DFT results

formula & space group & functional & calculated band gap [eV] \\
\hline
Li2HfO3 & C2/c, #15 & HSE & 6.1 \\